Simulation summary

Formula & Space group & Case & Functional & Remark & Result \\
\hline
hexagonal GaN & - & complex formed by a substitutional tin impurity at the gallium site and a substitutional manganese impurity at the gallium site, charge 0, spin 5/2, about C1 symmetry, nucleus: Ga with 4 N at 1.91 to 1.96 Å, 3.19 Å from the atom with the most spin & r²SCAN on HSE06 geometries & the isotropic part lacks core polarization; in a test radical the isotropic part was over 25% off the all-electron value & isotropic ⁶⁹Ga hyperfine coupling a 10.5 MHz; axial ⁶⁹Ga hyperfine coupling b (A∥ = a + 2b) 0.61 MHz \\
gaseous Hf(OEt) & - & name: ethoxohafnium & binary-encounter-Bethe (BEB) theory on G0W0 levels//ωB97X-D3(BJ) & not checked against measurements & electron-impact ionization rate coefficient (Maxwellian electrons, kT = 2 eV) 3e-15 m³/s; electron-impact ionization rate coefficient (Maxwellian electrons, kT = 3 eV) 1.2e-14 m³/s; electron-impact ionization rate coefficient (Maxwellian electrons, kT = 5 eV) 4.4e-14 m³/s; electron-impact ionization rate coefficient (Maxwellian electrons, kT = 10 eV) 1.5e-13 m³/s \\
single Ru adatom on 3% biaxially tensile-strained Au(111) & - & - & r²SCAN+rVV10 & not checked against measurements; the adatom is metastable, as it's lower once it enters or rearranges the surface; probably depends on the cell's size & barrier for exchange with a surface atom 0.386 eV \\
monoclinic HfO2 & P21/c & Ba on Hf's site next to Ta on Hf's site, net spin 0 μB at charge +1 and 1 μB at charge 0 & HSE06 & one charge is never the lowest (negative U); the host also self-traps holes; from an extrapolated curve; such barriers missed their lab check, and real ones can be far lower & classical capture barrier from the configuration-coordinate curves (hole capture at charge 0) 0.18 eV; Marcus capture barrier (hole capture at charge 0) 0.25 eV \\